DFT results

Se on S's site beside a vacancy of S across the layer in free-standing monolayer 2H-MoS2 / DFT-HSE06 (remark: not checked against measurements) / formation energy when neutral (from solid Se and α-S) 3.31 eV